How well do first-principles methods describe Th2Co17 (R-3m)?

### Net moment
| source | value | notes |
|---|---|---|
| DFT-PBEsol | 1.211 μB/atom | calculated |
| DFT-r2SCAN | 1.397 μB/atom | calculated |
| DFT (LDA) | 1.157 μB/atom | calculated |
| expt. | 1.27 μB | saturation moment per atom, Th2Zn17 type, 0 K |